According to HISS, a (10-10) surface slab of Au3Rh2Y3 (slab thickness of about 12 Å, indexed in the ordered cell, Rh atoms nearest the surface replaced with Pd) (remark: doubtful) has a D(E) averaged from about 0.2 eV below to about 0.2 eV above EF of 0.468 states/eV per atom.

According to LDA, a (001)-oriented surface of Al8RhIr2 (No. 71) (5.7 Å thin film) has a D(E) averaged from about 0.2 eV below to about 0.2 eV above EF of 0.365 states/eV per atom.

At the LDA level, the (110) surface of SrCa2Au (P4mm) (10.6 Å film) shows a D(E) averaged from about 0.2 eV below to about 0.2 eV above EF of 0.816 states/eV per atom.

According to GGA-PBEsol, a (110)-oriented surface of BiAu4Pd5 (No. 123) (7.1 Å thin film) has a D(E) averaged from about 0.2 eV below to about 0.2 eV above EF of 0.648 states/eV per atom.

According to TASK, the (100) surface of IrSn4 (P4/nbm) (6.3 Å film) has a D(E) averaged from about 0.2 eV below to about 0.2 eV above EF of 0.483 states/eV per atom.

According to HSE, a (100)-oriented surface of BiSr3S4 (No. 139) (6.0 Å thin film) has a D(E) averaged from about 0.2 eV below to about 0.2 eV above EF of 0.277 states/eV per atom.

According to GGA-PBEsol, the (001) surface of MoPt6Ni5 (Immm) (5.7 Å film) has a D(E) averaged from about 0.2 eV below to about 0.2 eV above EF of 1.445 states/eV per atom, a DOS spin polarization near EF of -15.09 % and a largest atomic spin magnetic moment of 0.335 Bohr magnetons.

At the BLYP level, ZnRu2W (No. 225) shows a D(E) averaged from about 0.2 eV below to about 0.2 eV above EF of 0.170 states/eV per atom and a ⟨vF⟩ of 4.784 10⁵ m/s.

At the optPBE-vdW level, Co2CsP2 (No. 139) shows a D(E) averaged from about 0.2 eV below to about 0.2 eV above EF of 0.447 states/eV per atom.

According to HSE, AlCu4Y5 (No. 123) has a D(E) averaged from about 0.2 eV below to about 0.2 eV above EF of 0.496 states/eV per atom.

According to r2SCAN+SOC, a (10-10)-oriented surface of GaIn2Mg6 (No. 189) (6.9 Å thin film) (remark: doubtful: the k-mesh, or the interpolation on it, may be too coarse) has a D(E) averaged from about 0.2 eV below to about 0.2 eV above EF of 0.207 states/eV per atom.

At the r²SCAN level, a (110)-oriented surface of Cu4RuY5 (No. 123) (7.2 Å thin film) shows a D(E) averaged from about 0.2 eV below to about 0.2 eV above EF of 0.770 states/eV per atom.

At the GGA-PBEsol level, a (001)-oriented surface of Zr5C4N (No. 71) (16.4 Å thin film) shows a D(E) averaged from about 0.2 eV below to about 0.2 eV above EF of 0.333 states/eV per atom.

At the LDA level, a (0001)-oriented surface of η-Ni3Ti (10.3 Å thin film) shows a D(E) averaged from about 0.2 eV below to about 0.2 eV above EF of 0.930 states/eV per atom.

At the r2SCAN+D3(BJ)-ATM level, a (11-20)-oriented surface of Ga2V3TaC2 (No. 156) (7.4 Å thin film) shows a D(E) averaged from about 0.2 eV below to about 0.2 eV above EF of 0.657 states/eV per atom.

At the HSE level, a (0001)-oriented surface of Al2HfSc4 (No. 166) (14.5 Å thin film) shows a D(E) averaged from about 0.2 eV below to about 0.2 eV above EF of 0.839 states/eV per atom.

At the PBEsol+D3(BJ) level, the (001) surface of HgSn3SbAs (P21/m) (8.9 Å film) shows a D(E) averaged from about 0.2 eV below to about 0.2 eV above EF of 0.506 states/eV per atom.

According to GGA-PBEsol, a (10-10)-oriented surface of Sc2YS3 (No. 164) (6.4 Å thin film) has a D(E) averaged from about 0.2 eV below to about 0.2 eV above EF of 0.847 states/eV per atom.

At the GGA-PBEsol level, a (10-11)-oriented surface of Ni7Mo6 (No. 166) (8.0 Å thin film) shows a D(E) averaged from about 0.2 eV below to about 0.2 eV above EF of 1.314 states/eV per atom.

At the HSE level, a (100)-oriented surface of SnPt5 (No. 12) (4.2 Å thin film) shows a D(E) averaged from about 0.2 eV below to about 0.2 eV above EF of 0.695 states/eV per atom.

According to HSE12s, a (10-10) surface slab of In2Rh (thickness ≈ 13 Å, Ga substituted for the outermost In) has a D(E) averaged from about 0.2 eV below to about 0.2 eV above EF of 0.382 states/eV per atom.

According to GGA-PBEsol, a (11-20)-oriented surface of ZnCo3 (No. 187) (3.8 Å thin film) has a D(E) averaged from about 0.2 eV below to about 0.2 eV above EF of 1.031 states/eV per atom, a DOS spin polarization near EF of -62.76 % and a largest atomic spin magnetic moment of 1.893 Bohr magnetons.

According to GGA-PBEsol, a (110)-oriented surface of Ni2Ta3 (No. 139) (8.9 Å thin film) has a D(E) averaged from about 0.2 eV below to about 0.2 eV above EF of 1.125 states/eV per atom.

According to r²SCAN, a (100) film of PtTe5 (about 10 Å thick, with S for the outermost Te) has a D(E) averaged from about 0.2 eV below to about 0.2 eV above EF of 0.380 states/eV per atom.

According to LDA, a (100)-oriented surface of CuTiGeSi (No. 129) (10.8 Å thin film) has a D(E) averaged from about 0.2 eV below to about 0.2 eV above EF of 0.667 states/eV per atom.

According to r²SCAN, the (100) surface of Hf2PdCu2 (P4/mbm) (10.2 Å film) has a D(E) averaged from about 0.2 eV below to about 0.2 eV above EF of 0.726 states/eV per atom.

At the r2SCAN+SOC level, a (100)-oriented surface of Al2AuZr2 (No. 127) (19.7 Å thin film) shows a D(E) averaged from about 0.2 eV below to about 0.2 eV above EF of 0.427 states/eV per atom.

According to MGGAC, Ta2Mo5 (R-3m) has a D(E) averaged from about 0.2 eV below to about 0.2 eV above EF of 0.426 states/eV per atom.

According to TASK, a (10-10) surface slab of RhHfAs (thickness t ≈ 11 Å (ordered-cell indices)) has a D(E) averaged from about 0.2 eV below to about 0.2 eV above EF of 0.613 states/eV per atom.

According to r²SCAN, MgLa2Y (I-4m2) has a D(E) averaged from about 0.2 eV below to about 0.2 eV above EF of 1.402 states/eV per atom and a ⟨vF⟩ of 2.536 10⁵ m/s.

According to r²SCAN, a 2D slab of TiTe2 (No. 166) (1L) has a D(E) averaged from about 0.2 eV below to about 0.2 eV above EF of 0.416 states/eV per atom.

At the GGA-PBEsol level, CoRhRu (No. 107) shows a D(E) averaged from about 0.2 eV below to about 0.2 eV above EF of 1.274 states/eV per atom, a ⟨vF⟩ of 3.750 10⁵ m/s, a DOS spin polarization near EF of -3.24 %, an arithmetic mean of the Voigt and Reuss shear moduli of 170.0 GPa, an E_Hill of 424.5 GPa and an elastic stiffness constant C11 of 525.7 GPa.